DFT results

Task: estimate the PBEsol+DMFT result for TaTe$_8$V$_2$W (Imm2, no. 44).
Answer: largest long-lived d-shell local moment in the paramagnetic state 0.809 μB, largest instantaneous d-electron local moment 2.031 μB and mass enhancement m*/m 1.584

Task: estimate the hybrid DFT (HSE06) result for the (1 1 0) facet of Ag$_4$Au (I4/m, no. 87) (4.5 Å thin film) (remark: doubtful).
Answer: vacuum work function 4.11 eV

Task: estimate the DFT (r2SCAN) result for the (1 1 0) facet of CdO$_3$Zn$_2$ (I4/mmm, no. 139) (6.7 Å thin film).
Answer: specific surface energy 0.62 J/m2

Q: What does PET-OMAD-S (machine-learned potential) give for ordered In$_{0.5}$Ga$_{0.5}$P$_{0.5}$As$_{0.5}$ (P222$_1$, no. 17)?
A: The G$_H$ is 31.64 GPa, the E$_{Hill}$ is 81.47 GPa, the Poisson's ratio from the Hill-averaged bulk and shear moduli is 0.287, the empirical Vickers hardness estimate is 4.778 GPa, the polycrystalline longitudinal elastic wave velocity v$_l$ is 4.594 km/s and the transverse acoustic velocity v$_T$ in polycrystalline form is 2.510 km/s.

Task: estimate the r2SCAN+D3(BJ) result for the (11-20) facet of Cu$_2$Se$_2$Sr (P-3m1, no. 164) (8.2 Å thin film).
Answer: calculated band-gap energy 1.30 eV

Task: estimate the r2SCAN+D3(BJ)-ATM result for Nb-site W in Mg$_3$Nb$_6$O$_{11}$ (P-3m1, no. 164) (1 of 12 replaced).
Answer: energy of substitution 1.80 eV

Task: estimate the r2SCAN+SOC result for the (11-20) facet of C$_2$Hf$_2$NZr (P-3m1, no. 164) (9.8 Å thin film).
Answer: vacuum work function 3.27 eV

Q: What does mBEEF give for Pt substituting for Rh (site 1 of 2) in Ti2CrRh2CoAl2 (P-4m2) (1 in 8)?
A: The mean density of states in a window of roughly ±0.4 eV centred on E$_F$ is 0.566 states/eV per atom, the net magnetic moment of the simulation cell (spin only) is 14.01 μB and the largest atomic spin magnetic moment is 2.361 μB.